First-principles data

Calculations on Y₃InO (#221) with HSE06 yield a compression modulus of 86 GPa. Calculations on FrLiHgS₂ (#119) with PBEsol yield a compression modulus of 29 GPa. With PET-OMAD-S (machine-learned potential), we obtain for barium telluride (#194) a compression modulus of 28 GPa. As measured, BaTe (Fm-3m) has a bulk modulus of 29.4 GPa (high-pressure x-ray diffraction). Calculations on silver sulfide (#19) with r2SCAN yield a compression modulus of 82 GPa. With MACE-MPA-0+D3(BJ) (machine-learned potential), we obtain for ordered Hg₀.₅Zn₀.₅Se (#122) a compression modulus of 54 GPa. With PET-OMAD-S (machine-learned potential), we obtain for Pb3S2Se (Cmcm) a compression modulus of 52 GPa. Calculations on Hf3Ni2Ga (P4/mmm) with PBEsol yield a compression modulus of 145 GPa. With PET-OMAD-S (machine-learned potential), we obtain for MgPtSi (F-43m) a compression modulus of 117 GPa. With LDA, we obtain for HgSc₂Se₄ (#111) a compression modulus of 30 GPa. With PBEsol, we obtain for KNaMg₂Bi₂ (#99) a compression modulus of 23 GPa. With PET-MAD-S 1.6 (machine-learned potential), we obtain for V₃Si₂ (#127) a compression modulus of 177 GPa. Calculations on CsGeO₆I (#149) with PBEsol+D3(BJ) yield a compression modulus of 62 GPa. Calculations on Li₄AgCl₅ (#160) with PBEsol yield a compression modulus of 26 GPa. Calculations on Zr₃Ir₆FeCo₂ (#12) with PET-OMat-S (machine-learned potential) (remark: not the ground state) yield a compression modulus of 227 GPa. Calculations on AlPbO₃ (#162) with PET-MAD-S 1.6 (machine-learned potential) yield a compression modulus of 90 GPa. With HSE06, we obtain for TaTiW₂ (#225) a compression modulus of 229 GPa. With MACE-MPA-0+D3(BJ) (machine-learned potential), we obtain for Be₂Hg₄Te₅Se (#8) a compression modulus of 48 GPa. Calculations on Sr₂ZnNBi (#11) with PET-OMAD-S+D3(BJ) (machine-learned potential) yield a compression modulus of 50 GPa. Calculations on HfTi2Re (Immm) with MACE-MPA-0 (machine-learned potential) yield a compression modulus of 160 GPa. With PBEsol, we obtain for ScAgZnSn (#47) a compression modulus of 88 GPa. Calculations on KLiMgTe₂ (#156) with LDA+U yield a compression modulus of 26 GPa. With PBEsol, we obtain for 4H-silicon carbide (#186) (external pressure of 2.5 GPa) a compression modulus of 232 GPa. Experimentally, SiC (4H, P63mc) at ambient pressure has a bulk modulus of 220 GPa (300 K, adiabatic, from measured elastic constants). Calculations on AlGaV₂O₈ (#12) with PET-OMAD-S (machine-learned potential) yield a compression modulus of 107 GPa. With PBEsol, we obtain for Zn₄SSeTe₂ (#156) a compression modulus of 58 GPa.